First-principles data

Crystal, Symmetry, Method, Workfunction [eV]
Hf2ReAu(311) surface, Fm-3m, r²SCAN+rVV10, 3.80